NaBi (P4/mmm); r²SCAN; ρ: 6.82 g/cm^3; signed distance to the hull of all other phases (positive above): -45 meV/atom; atomization energy per atom: 2.07 eV/atom; electronic DOS g(E_F): 0.33 per eV per atom [experiment: density 6.65 g/cm³ (X-ray)]